Computed values

1. dissociation of adsorbed SiH(CH3)3 into adsorbed Si(CH3)3 and H on I-precovered Mo(110) (5.3 I atoms per nm²), 1.12 nm² cell: harmonic transition-state theory on r2SCAN+rVV10//rev-vdW-DF2 (remark: the same calculation in rev-vdW-DF2 missed its lab check on clean surfaces' barriers; any barrier to entering the layer is left out; may be too fast, as any rise to the separated fragments isn't counted) log10 of the reactive sticking coefficient at 300 °C, neglecting site blocking by the layer -6.3
2. the reaction Ru(C2H5)Cp(CO)2* → Ru(C2H4)Cp(CO)2* + H* on Ru(10-15) precovered with 4.1 C2H5 per nm², 1.69 nm² cell: harmonic transition-state theory on optB88-vdW//rev-vdW-DF2 (remark: the same calculation in rev-vdW-DF2 missed its lab check on clean surfaces' barriers; any barrier to entering the layer is left out; may be too fast, as any rise to the separated fragments isn't counted) log10 of the reactive sticking coefficient at 300 °C, neglecting site blocking by the layer 0.0